{"formula": "adsorbate-free W(110)", "case": "surface W atom (bonded to 10 W, and to Cl and Al of the adsorbate; 0.1 Å above the adsorbate-free surface's top heavy atom) beside intact adsorbed AlMe2Cl, surface coverage 0.88 nm⁻²", "xc": "r²SCAN on r²SCAN+rVV10 geometries", "remark": "at best metastable, as a reacted form is lower", "Bader charge of W (ground state) [e]": 0.15, "Bader charge of W (with the core hole, counting its charge) [e]": -0.44}